Simulation summary

monoclinic HfO2, sodium incorporated on the hafnium sublattice (Na_Hf), net spin 1 μB at charge 0 and 0 μB at charge -1, in a metastable form at charge -1; HSE06 hybrid DFT (remark: the carrier changes its orbital on the way; one vibration describes it poorly; the host also self-traps holes; from an extrapolated curve; such barriers missed their lab check, and real ones can be far lower); classical hole capture barrier at charge -1 from the configuration coordinate diagram: 0.00 eV